1. hexagonal MoP (#187), free-standing 1.11 nm thick (0001) film, 7 atomic layers thick, Mo-terminated top and bottom, top side covered with 5.5 ordered F adatoms per nm²: PBEsol + non-self-consistent spin-orbit coupling on rescaled r2SCAN geometries (remark: functionals differ widely on its moments) electronic density of states D(E_F) per atom of the conducting material 0.936 states/(eV atom)
2. polar o-phase of HfO2 (Pca2_1) with Si substituting 3.12% of the cations and 1.56% of the O sites left vacant without charge compensation, zero stress, single Hf31SiO63 SQS, single domain, axis 1 ∥ long axis, axis 3 ∥ P (fluorite reference): r2SCAN (remark: not checked against measurements) d33 piezoelectric coefficient -2.2 pm/V, d31 piezoelectric coefficient -3.8 pm/V, d32 piezoelectric coefficient -0.9 pm/V, d15 piezoelectric coefficient -4.0 pm/V, d24 piezoelectric coefficient 10.5 pm/V, d33,f piezo coefficient of a clamped thin film (c-axis direction) -3.52 pm/V
3. amorphous mixed oxide of indium, gallium and zinc in the atomic proportions 2:1:2, In atom (bonded to 5 O at 2.03 to 2.19 Å), undefected host, quenched structure no. 1: HSE06 on r2SCAN geometries (remark: such values missed their lab check, which had only other elements; a learned potential made the glass) ¹¹⁵In nuclear quadrupole coupling constant (C_Q) 153 MHz
4. aqueous Si–N cleavage of the Si(OH)3-NHSiH3 cluster model of SiN_x with water as the reactant and H2SO4 as the promoter, associative route in 1 M pre-associated etchant with 3 extra explicit solvent waters: PBE0-D3(BJ)/SMD//B3LYP-D4 (remark: this method missed its lab check; ωB97M-V's Si-N barriers are far below those from measured etch rates) overall free-energy barrier ΔG‡ (25 °C, largest climb from the reactants or any earlier minimum) 27.2 kJ/mol, log₁₀(k_TST/s⁻¹) per bond (25 °C, [preassociated etchant] = 1 M) 8.0
5. Σ17 (410)[001] symmetric tilt grain boundary in CsCl-type RhAl: r2SCAN nearest-neighbor Al-Al distance (shortest) 2.66 Å, minimum Al–Rh separation 2.43 Å, nearest-neighbor Rh-Rh distance (shortest) 2.56 Å
6. Si-doped InGaZnO4 (R3m, 6.25% of Zn sites, 7.7×10²⁰ cm⁻³), Ga/Zn layer-ordered crystal, periodic neutral dopants on C_s sites, pristine r2SCAN cell, no SOC: r2SCAN (remark: the same calculation in HSE06 missed its lab check) E_F − E_V 3.143 eV, increase in the optical absorption threshold energy 1.421 eV, optical m* for n-type carriers 0.500 m_0, bare plasma frequency ω_p 2.06 eV
7. monoclinic Ga2O3, N–N complex (N_O–N_O), charge -1, spin 1/2, on the O site with 3 Ga at a mean 1.87 Å and the O site with 3 Ga at a mean 1.87 Å, about C2h symmetry, nucleus: Ga with 1 N at 1.85 Å and 3 O at 1.85 to 1.88 Å, 1.85 Å from the atom with the most spin, mean of 4 alike: r2SCAN on HSE06 geometries (remark: this charge is never the stable one) ⁶⁹Ga quadrupolar coupling constant C_Q -26.8 MHz, site spin magnetisation (Voronoi-cell integration) -0.001 electrons
8. zinc blende AlN with Mg on 25% of the cation sites and Ta on 12.5% of the cation sites, stress-free, one quasi-random Al30Mg12Ta6N48 cell: PBEsol (remark: not checked against measurements) a-axis length 4.514 Å
9. bare (0001) face of ruthenium, methoxo(methyl)bis(methylcyclopentadienyl)hafnium adsorbed on a full inhibitor layer of acetylacetone (enol) (bound by Hacac → C5H7O2* + ½ H2; 2.5 per nm²), less one molecule per cell,, lateral cell area: 1.57 nm²: r2SCAN+rVV10 (remark: not checked against measurements) adsorption energy for molecular (undissociated) adsorption, negative if favourable -1.29 eV
10. bare (110) face of tungsten, reaction [C5H7O2]* + Mo(CO)6 → [C5H7O2]Mo(CO)5* + CO at a full inhibitor layer of acetylacetone (enol) (bound by Hacac → C5H7O2* + ½ H2; 2.7 per nm²), 1.48 nm² supercell, gas pressure 10 Pa: transition-state theory on r2SCAN+rVV10 (remark: not checked against measurements; with estimated vibrations) log10 A (s⁻¹), reaction from the adsorbed state, 250 °C 10.0, log10 of the first-order rate constant for reaction of the adsorbed species, in s⁻¹, at 250 °C -9.6
11. cubic TiN (#225), free-standing 1.06 nm thick (100) film, [011] transport, 5 ML slab, 300 K: PBEsol on rescaled r2SCAN geometries (remark: not checked against measurements) G_ball/W 17.5 G₀/nm, Sharvin conductance per unit cross section G_Sh/A 1.29 ×10¹⁵ S/m², specific ballistic conductance (G/A) divided by its bulk value 1.02, relative conductivity σ/σ_bulk (constant-τ approximation, same τ for both) 0.947
12. m-ZrO2, F–N complex (F_O–N_O), lowest formation energy configuration for each q: HSE06 (remark: the pair may not be bound; its two charges lie on unlike sites or axes; not checked against measurements) (0/3+) defect level above the top of the valence band 1.65 eV, ∂(ε(+3/0) − E_VBM)/∂P -6 meV/GPa, pressure coefficient of the depth of the (+3/0) charge transition level below the conduction band edge 2 meV/GPa
13. monoclinic HfO2 (#14), native Hf interstitial (Hf_i), total spin moment of 0 μB in the 0 charge state and 1 μB in the -1 charge state: HISS + one-dimensional multiphonon theory with HSE06 coupling (remark: a lower electronic state was found; from an extrapolated curve; near or past the s-wave limit, so it only shows fast capture; such values missed their lab check badly, and real capture can be far faster) electron-capture cross section of the 0 charge state at room temperature, direct multiphonon process 1.7e-14 cm²
14. wurtzite Al0.75Sc0.25N with Ga on 16.7% of the cation sites, (0001) film at -2% biaxial strain, one quasi-random Al28Sc12Ga8N48 cell: PBEsol (remark: the same calculation in r2SCAN+rVV10 missed its lab check) piezoelectric coupling coefficient k_t^2 6.9 %
15. amorphous InGaZnO4 of low density (4.75 g/cm³), nearest metal to an H on metal at an O vacancy holding one H (charge +1): HSE06 ΔSCF on r2SCAN geometries (remark: not checked against measurements; a learned potential made the glass; without the cell's charged background, about 0.2 eV higher per unit of positive charge; some sites include a lasting rearrangement of the glass) Ga 2p binding energy minus its mean value in the defect-free film (averaged over 12 Ga sites) 0.39 eV, lower end of the range of Ga 2p binding-energy shifts ΔE_b at 12 Ga sites (zero at the Ga mean of the film without defects) -0.12 eV, Ga 2p BE shift vs. the defect-free film's Ga mean (highest of 12 sites occupied by Ga) 1.01 eV, In 3d binding energy minus its mean value in the defect-free film (averaged over 7 In sites) 0.25 eV, lower end of the range of In 3d binding-energy shifts ΔE_b at 7 In sites (zero at the In mean of the film without defects) -0.05 eV, In 3d BE shift vs. the defect-free film's In mean (highest of 7 sites occupied by In) 0.53 eV
16. decomposition of adsorbed CCN to adsorbed CN and adsorbed atomic carbon on Si-terminated Mo3Si(110): harmonic transition-state theory on rev-vdW-DF2 (remark: this method missed its lab check on barriers) log10(k_1/s⁻¹), forward step, T = 200 °C -2.8, log10(k_1/s⁻¹), forward step, T = 300 °C 0.1, log10(k_1/s⁻¹), forward step, T = 400 °C 2.2, log10 of the backward rate constant in site⁻¹ s⁻¹ at 300 °C and unit coverages 7.8
17. amorphous SiO2 with 4.1 OH per nm², reaction O-H* + O-ZrCl3* → (O)2ZrCl2* + HCl (later ligand exchange; following O-H* + ZrCl4 → O-ZrCl3* + HCl; the grafted Zr is bonded to one O and one OH of the surface), 1.45 nm² cell: rev-vdW-DF2//r2SCAN+rVV10 (remark: r2SCAN+rVV10 missed its lab check on barriers; a higher saddle may lie on the way; one patch of a glass that a learned potential made; the saddle may be that of another motion) activation barrier 0.45 eV, reverse activation barrier measured from the adsorbed final state 0.00 eV, energetic span δE, max(E_j − E_i) with state j after state i, desorption included 0.70 eV
18. gaseous GeCl3(SMe), name: trichloro(methanethiolato)germane: PBE0-D3(BJ)//ωB97X-D3(BJ) (remark: not checked against measurements) vertical IP 9.69 eV, adiabatic ionization potential 9.26 eV, vertical electron affinity EA_v 0.44 eV, adiabatic electron affinity (AEA) 1.65 eV, E(neutral) − E(anion) at the anion's equilibrium geometry 3.25 eV
19. sodium–vanadium neutral-atom pair in isolation, most stable electronic state found: scalar-relativistic r2SCAN HOMO energy at 1 Å -3.60 eV, HOMO energy at 1.1 Å -3.42 eV, HOMO energy at 1.2 Å -3.46 eV, HOMO energy at 1.3 Å -3.34 eV, HOMO energy at 1.4 Å -3.33 eV, HOMO energy at 1.5 Å -3.36 eV
20. diamond-cubic Ge (Fd-3m), Co on Ge's site, net spin 0 μB at charge +1 and 1 μB at charge 0: DD-r2SCAN (remark: may be a broken-symmetry spin state; one charge would lose its carrier to a band; this level is far from its measurements) (0/1+) defect level above the top of the valence band -0.23 eV, donor ionization energy (0/1+) 0.94 eV [lab value: Ge (Fd-3m): defect level above the valence band = 0.09 eV (for Co, donor, D+ state), defect level below the conduction band = 0.58 eV (for Co, 300 K, donor)]
21. substrate-free Hf0.5Zr0.5O2 film 6 cation layers thick, cut parallel to the (110) plane of the tetragonal P42/nmc crystal, indexed using lattice parameters 3.6, 3.6 and 5.2 Å, Hf planes alternating with Zr planes, 1 additional peroxidic O per 26 Å² on each of the two surfaces: HSE06 on r2SCAN+rVV10 geometries (remark: not checked against measurements) bulk energy of the parent phase with respect to monoclinic P21/c bulk 124.8 meV per cation
22. gaseous B(GeH3)Cl, name: chloro(germyl)boron: ωB97M-V//ωB97X-D3(BJ) (remark: not checked against measurements) adiabatic ionization potential 6.69 eV
23. SiHMe3 adsorbed on bare bixbyite In2O3(111), coverage 0.56 per nm², reacted: split into SiC3H9 (on O) and H (on O), 1 Si-H bond opened: rev-vdW-DF2//r2SCAN+rVV10 (remark: not checked against measurements; electrons probably enter the slab's conduction band, so it's sensitive to the cell and method; other products may be lower) reactive adsorption energy relative to the gas-phase molecule (negative = exothermic) -3.41 eV
24. B1 MgO, P replacing O (P_O), total spin moment of 1 μB in the 0 charge state and 0 μB in the -1 charge state: DD-r2SCAN configuration-coordinate difference ΔQ between the q = 0 and q = -1 equilibrium geometries 1.33 amu^½ Å, largest shift in atomic position between the relaxed 0 and -1 charge states 0.08 Å
25. polar orthorhombic (Pca21) Hf0.5Zr0.5O2 with La on 12.5% of the cation sites and F on 6.25% of the anion sites, stress-free, one quasi-random Hf14Zr14La4O60F4 cell: r2SCAN (remark: not checked against measurements) computed energy gap (counting any defect levels) 4.48 eV
26. amorphous ternary oxide containing indium and zinc in a mole ratio of 1 to 1, O atom (bonded to 1 In and 2 Zn; to 2 In and 3 Zn without the defect; 1.60 Å from the defect) at interstitial H (charge -1; as a hydroxyl; nearest metals Zn at 2.3 Å, In at 2.5 Å, In at 2.6 Å, In at 2.8 Å and In at 2.8 Å): LAK on r2SCAN geometries (remark: such values missed their lab check; a learned potential made the glass; metals trap two of the electrons, and in HSE06 such forms are almost never as stable as charge +1; includes a lasting rearrangement of the glass; the sign means little, as η is near 1) oxygen-17 quadrupolar coupling C_Q -4.03 MHz
27. TiSi2 (Fddd), free-standing 1.24 nm thick (010) film, with a the shortest axis and c the longest, 18 atomic layers, both faces Si-terminated and cut 0.72 Å above the next Ti layer, 300 K, current along [100], by projection on atomic spheres: r2SCAN ballistic conductance projected onto layer 1 from the top (Si), normalised to the total 2.3 %, ballistic conductance projected onto layer 2 from the top (Ti), normalised to the total 16.1 %, ballistic conductance projected onto layer 3 from the top (Si), normalised to the total 1.6 %, ballistic conductance projected onto layer 4 from the top (Si), normalised to the total 1.3 %, ballistic conductance projected onto layer 5 from the top (Ti), normalised to the total 12.0 %, ballistic conductance projected onto layer 6 from the top (Si), normalised to the total 1.2 %
28. the gas-phase reaction Co(CO)4 → Co(CO)3 + CO: CCSD(T)//PBE0-D3(BJ) bond dissociation enthalpy (BDE) at 298 K 140.6 kJ/mol
29. alpha-Al2O3 (R-3c), F on O's site, charge +1: HSE06 on-site force constant of F along the softest direction 6.8 eV/Å², on-site force constant of F along the intermediate principal axis 9.3 eV/Å², on-site IFC of F (stiffest axis) 12.0 eV/Å²
30. polar Pca2₁ phase of ZrO2 with 3.12 cat.% Sc and Cl on 1.56% of anion sites, 0 GPa, Zr31ScO63Cl quasirandom supercell, single configuration: r2SCAN (remark: not checked against measurements) a-axis length 5.301 Å, b-axis lattice constant 5.084 Å, unit-cell dimension along the c axis 5.109 Å
31. m-WO3(001), clean surface, etch step CH3Cl(g) → CH3 (on 1 O) + Cl (on 1 W) (CH3Cl breaking its C-Cl bond), lateral cell area of 1.08 nm²: RPBE//r2SCAN+rVV10 (remark: not checked against measurements) E_ads before reaction (negative = bound) 0.17 eV, reaction energy referenced to the separated reactants 0.74 eV
32. V_Si near the fully strained Si0.75Ge0.25/Si(001) heterointerface, 3.4 Å from interface 1 into the Si, bonded to 4 Si atoms: HSE06 (remark: one site in one model; this method missed its lab check; includes rebonding) vertical CTL from q = -1 to q = -2 with respect to the Si0.75Ge0.25 VBM 0.97 eV, E_rel (q: -1 → -2, after the vertical transition) 0.37 eV, vertical CTL from q = -2 to q = -1 with respect to the Si0.75Ge0.25 VBM 0.43 eV, E_rel (q: -2 → -1, after the vertical transition) 0.18 eV, configuration-coordinate difference ΔQ between the -1 and -2 charge states 6.0 amu^½ Å